Computed values

DFT-r2SCAN gives LiNi4As2 [P42/mnm] a heat of formation of -0.37 eV/atom.
DFT-r2SCAN gives Mg2CdSe3 [Cc] a heat of formation of -1.24 eV/atom.
r2SCAN+rVV10 gives SrPtIn4 [Cmcm] a heat of formation of -0.61 eV/atom.
DFT-r2SCAN predicts that Chevrel phase HoMo6Se8 has a heat of formation of -0.83 eV/atom.